Computed values

Q: What does HSE03 give for a neutral lead vacancy (site 4 of 5) in Ti4HfPb5O15 (space group Cm, #8) (25 atoms per supercell) (remark: doubtful: the moment doesn't fit the electron count, so bands are partly filled on this k-mesh)?
A: The calculated widest gap near the Fermi level is 2.781 eV, the calculated gap between filled and empty levels is 0.000 eV, the net spin moment of the cell is 1 μB and the largest spin moment on one atom is 0.131 μB.